CaCuAsN (P4/nmm) / BEEF-vdW / E_f -0.45 eV atom⁻¹